1. vitreous Zn2SiO4, reaction Zn-O + H2O → Zn-OH + H-O of one molecule with one Zn-O bond, for cleavage of one typical Zn–O bond of length 2.07 Å, Zn center bound to 5 O, departing O bound to 1 Si and 3 Zn, angles at O of 96°, 117° and 121° to the bond: PBE0-D3(BJ) on r²SCAN+rVV10 geometries (remark: a learned potential made the glass; a higher saddle may lie on the way) calculated transition-state band gap at Γ 4.89 eV
2. surface reaction H2O(ads) + O(ads) → 2 OH(ads) on Ni/Si-terminated NiSi(111): harmonic transition-state theory on optB88-vdW//rev-vdW-DF2 (remark: the same calculation in rev-vdW-DF2 missed its lab check on barriers) 300 °C reverse rate constant per site at unit coverages, log10(k/s⁻¹) 3.7
3. InGaZnO4 (amorphous, low density, 5.24 g/cm³), hydroxyl's O at an O vacancy holding two H (charge +2): LAK ΔSCF on r²SCAN geometries (remark: a learned potential made the glass; some sites include a lasting rearrangement of the glass) O 1s ΔBE spread (1σ over 8 sites) 0.52 eV
4. oxygen vacancy with adjacent nitrogen substitution (2 N for 2 O) close to the interface of amorphous SiO2 on amorphous InGaZnO4 (model 2), distance from interface 1 into the amorphous InGaZnO4: 2.3 Å: TASK (remark: one site in one model; a nearby site is lower; a lower state of another sort isn't counted; the defect moves or rebonds away from this site; includes a wider rearrangement of the stack; an unsure charge correction; its depth differs with its charge; the same calculation in HSE06 missed its lab check) trap energy ET − EV for the +4/0 transition, with respect to the a-InGaZnO4 valence band 1.39 eV
5. clean (10-10) surface of wurtzite ZnO, surface O atom (bonded to 3 Zn, and to Hf of the adsorbate; 0.1 Å below the adsorbate-free surface's top heavy atom) beside the adsorbed product of the step HfCl3* → HfCl2* + Cl* (earlier: HfCl4 dissociates at its bond to Cl), adsorption density 0.75 nm⁻²: r²SCAN on r²SCAN+rVV10 geometries (remark: the product may have lower forms) Bader charge on O in the ground state -1.27 e, atoms-in-molecules (AIM) charge on O with the core vacancy present and its charge counted -0.79 e
6. TiSi(210) surface reaction TiBr3* → TiBr2* + Br* (Si-terminated slab, cell edges b < c < a): RPBE//rev-vdW-DF2 (remark: this method puts whole depositions too far uphill) ΔE of reaction with adsorbates at infinite separation 0.29 eV
7. amorphous In-Ga-Zn oxide (In:Ga:Zn = 5:1:6), Zn atom (bonded to 4 O at 1.89 to 2.00 Å), defect-free, quenched sample 4: LAK on r²SCAN geometries (remark: such values missed their lab check; a learned potential made the glass) ⁶⁷Zn C_Q -13.9 MHz
8. bare Ru(0001) vs. hydroxylated m-ZrO2(-111), σ(μ-OH) = 4.5 nm⁻², initial uptake of tricarbonyl(1,3-cyclohexadiene)ruthenium with no inhibitor, precursor pressure of 10 Pa: transition-state theory on optB88-vdW//r²SCAN+rVV10 (no better than guessing on published processes) (remark: r2SCAN+rVV10 missed its lab check on sticking probabilities; first steps on ideal surfaces, not a film's selectivity; the limits are for a further step that takes 1 s or no time; this approach missed its lab check on selectivity; uptake on Ru(0001) may be too high) lower bound on the base-10 logarithm of the uptake rate on Ru(0001) relative to ZrO2 at 150 °C 8.4, lower bound on the base-10 logarithm of the uptake rate on Ru(0001) relative to ZrO2 at 250 °C 8.2, lower bound on the base-10 logarithm of the uptake rate on Ru(0001) relative to ZrO2 at 350 °C 8.0, upper bound of log_10(r_Ru(0001)/r_ZrO2), r = uptake rate, at 150 °C 11.0, upper bound of log_10(r_Ru(0001)/r_ZrO2), r = uptake rate, at 250 °C 10.0, upper bound of log_10(r_Ru(0001)/r_ZrO2), r = uptake rate, at 350 °C 9.2
9. Si(SiH3)(SnH3)(OH)-H + OH⁻ (aqueous Si-H cleavage, SiGeSn cluster model), 3 additional explicit H₂O, etchant at 1 mol L⁻¹, associative reaction path: ωB97M-V/SMD//B3LYP-D4 (remark: this method missed its lab check; in ωB97M-V/SMD it lies below a neighboring minimum, so is no barrier from that side) Gibbs free energy of TS3 (H transfer) relative to the separated reactants at 25 °C 17.3 kJ mol⁻¹
10. solution-phase binding step Cl⁻ + [ZnCl3(H2O)]⁻ ⇄ [ZnCl4]²⁻ + H2O (solvent: water): ωB97M-V/SMD//B3LYP-D4 with no outer waters (remark: this method missed its lab check; the method's mean absolute error on like measurements is 8.1 log units) base-10 logarithm of the binding constant K at 25 °C 5.1, standard reaction Gibbs energy at 25 °C -29.3 kJ mol⁻¹
11. surface reaction SiHN(C(CH3)(NCH3))(CH3)(ads) → Me-amd(ads) + SiH(ads) on δ-Ni2Si(100) (Ni termination, b < a < c), Me-amd: N,N'-dimethylacetamidinate: r²SCAN+rVV10//rev-vdW-DF2 (remark: not checked against measurements) ΔE of reaction with adsorbates at infinite separation 0.32 eV
12. bare TiN(100), O atom (bonded to Ti of the surface) of reacted N2O (split into N2 (on Ti) and O (on Ti)), coverage 0.86 per nm²: r²SCAN on r²SCAN+rVV10 geometries (remark: other products may be lower) Bader charge on O in the ground state -0.96 e, atoms-in-molecules (AIM) charge on O with the core vacancy present and its charge counted -0.63 e, number of electrons gained by the adsorbate on core-hole formation from Bader analysis, which overestimates the charge transfer 0.73
13. AlN, missing N atom, charge +2, spin 1/2, about C3v symmetry, nucleus: N with 4 Al at 1.83 to 1.92 Å, 1.83 Å from the atom with the most spin, mean of 6 alike: r²SCAN on HSE06 geometries (remark: in a test radical the isotropic part was over 25% off the all-electron value) isotropic part of the nitrogen-14 hyperfine tensor 4.01 MHz, ¹⁴N dipolar HFCC A_dip (A∥ = A_iso + 2A_dip) 1.12 MHz
14. rutile-structured TiO2 with 1 nitrogen substituted for oxygen and 1 interstitially incorporated hydrogen per 8 formula units, lowest-energy arrangement identified, zero stress, space group Cm (No. 8): r²SCAN+rVV10 (remark: not checked against measurements) oxygen character of the valence-band-edge states 0.85, nitrogen character of the valence-band-edge states 0.10, fractional contribution of titanium to the conduction band edge 0.96
15. adsorbate-free GaN(10-10) at an in-plane lattice strain of −3.0%, neutral O atom on N's site, A = 1.24 nm² per surface cell: rev-vdW-DF2//r²SCAN+rVV10 (remark: r2SCAN+rVV10 missed its lab check; includes a rearrangement of the surface; the reference has a trapped carrier, so it depends on that one's depth) E_seg (layer 6 → layer 2), negative if favorable -0.52 eV
16. silicon–iron neutral-atom pair in isolation, lowest-energy state found, zero impact parameter, as a function of c.m. collision energy: scalar-relativistic MP2 (remark: not checked against measurements) closest-approach distance at 100 eV 0.881 Å, closest-approach distance at 300 eV 0.671 Å, closest-approach distance at 1000 eV 0.4496 Å, closest-approach distance at 3000 eV 0.2973 Å
17. one added water molecule (whole or as two hydroxyls) in amorphous In-Ga oxide (In:Ga = 3:1), at a site beside a void where it rests at charge 0 as two hydroxyls, with O bonded to Ga at 1.95 Å, In at 2.14 Å, In at 2.30 Å, and O bonded to Ga at 1.88 Å, In at 2.24 Å: HSE06 (remark: a learned potential made the glass; not checked against measurements, and a related check on crystals missed; one site in one model; includes a lasting rearrangement of the glass) energy difference ΔE (two hydroxyls minus intact molecule) -0.83 eV
18. CH3C(CH)CH on the Al/Ir-terminated (110) surface of IrAl: RPBE//rev-vdW-DF2 (remark: the same calculation in rev-vdW-DF2 missed its lab check) formation energy (reference species: CH4(g), H2(g)) 4.63 eV
19. an isolated pair of neutral Pd atoms, lowest electronic state found, relative to the separate atoms: scalar-relativistic LDA (remark: not checked against measurements) V(r = 1.4 Å) 33.05 eV, V(r = 1.5 Å) 19.78 eV, V(r = 1.6 Å) 11.36 eV, V(r = 1.8 Å) 2.769 eV, V(r = 2 Å) -0.538 eV, V(r = 2.2 Å) -1.455 eV
20. aqueous species Cu(C2H3N3)2⁺, linear, singlet, ligand bound by 2 ring N, protonated at ring N ×2; ligand, in any protonation state: 1,2,4-triazole: ωB97M-V/SMD//B3LYP-D4 with no outer waters intrinsic atomic orbital (IAO) charge of the Cu atom 0.70 e, mean intrinsic atomic orbital charge per 1,2,4-triazole ligand 0.15 e, net atomic charge of the most positive H from IAO population analysis 0.391 e
21. a-GaZnO (Ga:Zn = 1:5), H that isn't a hydroxyl's at an O vacancy holding one H (charge 0; with one electron trapped on metals): HSE06 on r²SCAN geometries (remark: not checked against measurements; a learned potential made the glass; such forms are almost never the stable ones; some sites may ionize in a larger cell; some sites aren't minima in HSE06) average isotropic ¹H hyperfine coupling constant over 11 sites 50 MHz, minimum isotropic ¹H hyperfine coupling constant over 11 sites 4 MHz, maximum isotropic ¹H hyperfine coupling constant over 11 sites 205 MHz, ¹H isotropic hyperfine coupling (A_iso) scatter (1σ, N = 11 sites) 58 MHz
22. clean Si(100)-p(2×2) surface with asymmetric dimers, C atom (in C3H10NSi; bonded to 3 H and Si; one of 3 alike) of reacted SiMe3(NHSiMe3) (split into C3H9Si (on Si) and C3H10NSi (on Si)), adsorption density 0.85 nm⁻²: r²SCAN ΔSCF on r²SCAN+rVV10 geometries (remark: its lab check passed, but had no case like this; other products may be lower) C 1s binding energy (referenced to the vacuum level of the adsorbate-free surface, calibrated to one measured line) 288.90 eV
23. InP, Li interstitial, charge state +1, free-carrier scattering neglected, defect concentration 1 × 10²⁰ cm⁻³: HSE06 (partly with r²SCAN force constants) + T-matrix and Boltzmann transport (remark: the same calculation in r2SCAN missed its lab check on dopants that give free carriers; the defect's scattering is probably a little low) phonon thermal conductivity at 300 K including only the defect's force-constant perturbation and not its mass 48.7 W/(m K)
24. W(CH2)(CH3) adsorbed on W(110): rev-vdW-DF2 (remark: this method missed its lab check) reaction energy of formation from solid tungsten, gaseous CH4 and gaseous H2 1.40 eV
25. reaction SiF2CH3(a) → SiFCH3(a) + F(a) on RhSi(011) in the MnP structure with Si termination (axes b < a < c): harmonic transition-state theory on optB88-vdW//rev-vdW-DF2 (remark: the same calculation in rev-vdW-DF2 missed its lab check on barriers; the saddle has no imaginary mode on a rigid slab) log10 of the forward rate coefficient in s⁻¹ at 200 °C 11.7, log10 of the forward rate coefficient in s⁻¹ at 300 °C 11.8, log10 of the forward rate coefficient in s⁻¹ at 400 °C 11.8, 300 °C reverse rate constant per site at unit coverages, log10(k/s⁻¹) 7.7
26. C at the Mo(110)/TaN(0001) coincidence interface with Ta-terminated WC-type TaN, 1 solute per 1.05 nm², 15:14 surface unit cell match, twist angle 0.4°, TaN strain 1.4% and -0.7%: r2SCAN (remark: this method missed its lab check; an idealized interface, with no sites tried inside the TaN; the host has moments that may be an artifact) Rice-Wang embrittlement energy per solute atom, signed negative for embrittlers and positive for cohesion enhancers, solute ending up on the Mo fracture surface 0.62 eV, W_sep(segregated) − W_sep(clean), solute on the Mo free surface 0.09 J m⁻²
27. dimerized Ge(100)-(2×1) slab with one Ge–OH and one Ge–H bond per dimer (all Ge–OH on the same side of the row), band of the Ge-O stretch of OH bonded to Ge (one mode per cell) at the reacting site after the step O-H* + Hf(NMe2)4 → O-Hf(NMe2)3* + HNMe2, in-plane cell area of 1.3 nm²: r²SCAN+rVV10 (remark: the product may have lower forms) harmonic frequency 682 1/cm, harmonic frequency of the deuterated isotopologue (D replacing H) 674 1/cm
28. low-cristobalite SiO2(101) surface with 4.9 F per 100 Å², etch step (*O)2SiF2 + CH3F(g) → (*O)SiF3 + *OCH3 (CH3F breaking the Si-O back bond; once the site has reacted with 1 HF), simulation cell of 1.63 nm²: RPBE//r²SCAN+rVV10 (remark: not checked against measurements) E_ads = E(surface + reactant) − E(surface) − E(reactant) 0.08 eV, energy change on forming the product from the separated reactants 0.36 eV, energy of reaction from isolated reactants to product at the most favorable site sampled 0.18 eV
29. reaction 3 Al(CH3CH(CH2)CH3)3(g) + RhF6(g) → RhAl(s) + 2 AlF3(g) + 9 CH3C(CH2)CH3(g) + 9/2 H2(g): RPBE//rev-vdW-DF2 (remark: this method missed its lab check, putting depositions too far uphill) ΔE_elec of reaction -12.37 eV, reaction free energy ΔG(T = 200 °C, pi = 1 bar for each gas) -21.86 eV, reaction free energy ΔG(T = 300 °C, pi = 1 bar for each gas) -23.55 eV, reaction free energy ΔG(T = 400 °C, pi = 1 bar for each gas) -25.25 eV
30. amorphous In-Ga-Zn oxide (In:Ga:Zn = 4:2:3), O atom (bonded to 1 In, 1 Ga and 2 Zn; 3.80 Å from the defect) at interstitial H (charge +1; as a hydroxyl; nearest metals Ga at 2.4 Å, Zn at 2.5 Å, In at 2.5 Å, Zn at 2.7 Å and In at 2.7 Å): r2SCAN (remark: not checked against measurements; a learned potential made the glass; without the cell's charged background, about 0.2 eV higher per unit of positive charge; with the core hole its sign may differ) initial-state O 1s core-level binding energy shift relative to the O average in the defect-free film 0.66 eV, O 1s binding energy shift without final-state effects, relative to the same atom in the absence of the defect 0.17 eV
31. interstitial hydrogen in amorphous indium zinc oxide (In:Zn = 1:2), 156-atom supercell, sample 6: r2SCAN (remark: a learned potential made the glass; not checked against measurements) site-averaged energy over all O sites above the lowest-energy form found, q = +1 0.75 eV, σ(E) across all O sites at charge +1 0.31 eV
32. Mo (Im-3m), Cd at a substitutional site: RPBE + defect scattering theory dρ_0/dc (c → 0) 5.80 μΩ cm per at.%